crystal; space group; case; theory; remark; result
wurtzite CdS; P6₃mc; Sb atom occupying a Cd lattice site (Sb_{Cd}), doped with 5.56% antimony; PBEsol; doubtful: the moment doesn't fit the electron count, so bands are partly filled on this k-mesh; "total spin moment m_s of the cell 0.747 μ_B; max. atomic spin moment m_s 0.202 μ_B"
ζ-Nb₄C₃; -; neutral C vacancy (V_{C}) (site 2 of 2), 28-atom supercell; PBE; -; electronic DOS in a window of about ±0.4 eV centered on the Fermi energy 0.451 states/eV per atom
CuMg₆Sb; Amm2; Cd atom occupying a Mg lattice site (Cd_{Mg}) (next to 2 Cu and 10 Mg), doped with 8.33% cadmium; LDA; -; electronic DOS in a window of about ±0.4 eV centered on the Fermi energy 0.347 states/eV per atom
CsSbO₂(0 0 1) surface; C2/c; thickness t = 4.7 Å; PBEsol; -; surface formation energy 0.3 J/m²
MoWTe₄; -; P atom occupying a Te lattice site (P_{Te}) (site 2 of 4) in a sheet, doped with 6.25% phosphorus; PBEsol; doubtful; vacuum work function 4.5 eV
CdMg₇La₂; C222; -; PBEsol; -; formation energy from the elements 0.0 eV atom⁻¹
SnMg₂GeO₆; R3; Sb atom occupying a Sn lattice site (Sb_{Sn}), 1 out of 4; PBE; -; "total spin moment m_s of the cell 0.924 μ_B; max. atomic spin moment m_s 0.208 μ_B"
NiS; P-3m1; neutral Ni vacancy (V_{Ni}), 36-atom simulation cell, S-rich chemical potentials; PET-OMat-S (machine-learned potential); -; defect formation enthalpy ΔH_f -0.5 eV